Calculated properties

formula  space group  case  method  remark  result
orthorhombic La2Pd4ZnAl3  C222  neutral zinc-on-aluminum antisite (Zn_Al) (4-fold site), 30-atom cell, μ_i = μ_i(pure element)  r2SCAN+SOC  doubtful: it includes the strain energy of another functional's geometry  defect formation energy 0.48 eV
rhombohedral Na3VTe4  R3m  -  HSE06  -  volume 30.9 A^3/atom
MnCN2  R-3m  As substituting for N, 1 in 16  r²SCAN  -  cell length a 3.390 angstrom; lattice parameter c 14.47 angstrom; mean dopant–nearest-neighbour distance 1.716 angstrom; volume change per atom 5.346 %
rhombohedral hafnium disulfide  R-3m  -  rVV10  -  volume 23.0 A^3/atom
(11-20) rhombohedral InAl3P3Sb surface  R3m  thickness t = 10.1 Å  r2SCAN+D3(BJ)  doubtful: it includes the strain energy of another functional's geometry  γ_surf 0.86 J/m^2
(010) orthorhombic V5Ir surface  Cmmm  thickness t = 18.7 Å  LDA  -  vacuum work function 4.43 eV
tetragonal Mg5RhCu4  P4/mmm  substitutional lithium on the magnesium site (Li_Mg) (site 2 of 3), substituted fraction x = 1/20  PBEsol  -  DOS within ~0.4 eV of E_F 0.313 states/eV per atom
trigonal Sn2NiF6  P-3  2D slab, thickness 1 layer  rVV10  -  hole effective mass (harmonic mean over directions) 4.315 m₀; maximum atom-resolved spin moment 1.680 μB
In3Ga2P2Sb3  C2  Ni substituting for Ga, 1 in 6  r²SCAN  -  ΔE_sub 1.55 eV
tetragonal Pt3Ag2  I4/mmm  -  EAM (force field)  -  lowest ω_opt(Γ) (< 0 if imaginary) 59.59 cm⁻¹
monoclinic Ni6Au2Sn9Pb3  Pm  -  PBEsol  -  formation energy per atom -0.16 eV atom⁻¹
NbMo4SSe9  Cm  sheet, 1 layer  rVV10  -  formation energy per atom -0.57 eV atom⁻¹